- α-cristobalite SiO2 (101) with silanol number α_OH = 4.9 nm⁻² (single silanols), C atom (in C13H17O4Zr; bonded to H, 2 C and Zr; C-C 1.41 to 1.42 Å, C-Zr 2.52 Å; one of 4 alike) of the adsorbed product of the step O-Zr(MeCp)2(OMe)* + O3 → O-Zr(MeCp)(OMe)(MeCpO3)* (earlier: Zr(MeCp)2Me(OMe) binds at O-H and loses Me as CH4), 0.61 nm⁻² coverage: r2SCAN ΔSCF on r2SCAN+rVV10 geometries (remark: not checked against measurements; the product may have lower forms) core-level C 1s binding-energy shift (relative to C bonded to H, 2 C and Zr in gaseous Zr(MeCp)2Me(OMe), a mean over 4 such atoms) 0.85 eV, initial-state part of the C 1s shift (relative to C bonded to H, 2 C and Zr in gaseous Zr(MeCp)2Me(OMe), a mean over 4 such atoms) 1.32 eV, final-state (screening) part of the C 1s shift (relative to C bonded to H, 2 C and Zr in gaseous Zr(MeCp)2Me(OMe), a mean over 4 such atoms) -0.47 eV